formula; symmetry; functional; remark; result
Ca2CuAu; Amm2, No. 38; DFT-r2SCAN; -; calculated band gap with spin-orbit coupling 0.00 eV
C10H12O8; P-1, No. 2; r2SCAN+rVV10; -; "nearest neighbours (C–H) 1.08 Å; nearest neighbours (C–O) 1.21 Å; nearest neighbours (C–C) 1.34 Å"
Ga4TiO8; C2/m; r2SCAN shifted to the HSE06 gap; -; "refractive index at 589 nm (at 10° from a) 1.92; refractive index at 589 nm (along b) 2.00; refractive index at 589 nm (at 45° from c) 2.02"
Cs2MnV2O6Br2; Cmm2; DFT-HSE06; -; calculated least direct gap 3.17 eV
LaRhSi2; R-3m, No. 166; DFT-r2SCAN; -; "mean Bader charge (La) 1.48 e; mean Bader charge (Rh) -1.34 e; mean Bader charge (Si) -0.07 e"
MoAl6; Cmcm; DFT-r2SCAN; -; "colour CIELAB (L*) 78; colour CIELAB (a*) 1; colour CIELAB (b*) -2; colour CIELAB (C*) 2"
CrPd2Cu; P4/mmm, No. 123; DFT-r2SCAN; metallic, and in good metals electrons carry most of the heat; "bulk over shear modulus 2.69; longitudinal sound speed 4.94 km/s; transverse sound speed 2.46 km/s; mean sound speed 2.76 km/s; Debye temperature 341 K; minimum lattice thermal conductivity 0.95 W/(m K)"
MnRh5In4; P4/mmm, No. 123; DFT-r2SCAN; -; "plasma frequency 3.91 eV; rms Fermi velocity 6.35 ×10⁵ m/s; resistivity times mean free path 22.8 ×10⁻¹⁶ Ω m²; lowest plasma frequency 3.47 eV; highest plasma frequency 4.11 eV; resistivity times mean free path along best axis 20.1 ×10⁻¹⁶ Ω m²"
Sc6PtAl3; P21/m, No. 11; DFT-r2SCAN; -; "mean Bader charge (Sc) 1.28 e; mean Bader charge (Pt) -2.59 e; mean Bader charge (Al) -1.69 e"
ScZr2NiCu2Ga3; Amm2; DFT-r2SCAN; -; "permittivity at 633 nm (ε1) 3.1; permittivity at 633 nm (ε2) 20"
YSnGe; Cmcm, No. 63; DFT-r2SCAN; -; "field gradient Vzz (Y) -1.64 ×10²¹ V/m²; field gradient's asymmetry (Y) 0.94; field gradient Vzz (Sn) -17.7 ×10²¹ V/m²; field gradient's asymmetry (Sn) 0.17; field gradient Vzz (Ge) -10.6 ×10²¹ V/m²; field gradient's asymmetry (Ge) 0.60"
LiAgO; I4/mmm, No. 139; DFT-r2SCAN; -; volume 13 Å³ per atom